Calculated properties

* the gas-phase dissociative ionization e⁻ + SiCl2(OSiMe3) → SiCl(OSiMe3)⁺ + Cl + 2 e⁻: PBE0-D3(BJ)//ωB97X-D3(BJ) (remark: not checked against measurements) thermochemical threshold energy at 0 K 11.49 eV
* gas-phase reaction e + LiF → Li⁺ + F + 2e: PBE0-D3(BJ)//ωB97X-D3(BJ) (remark: not checked against measurements) thermochemical threshold energy at 0 K 11.18 eV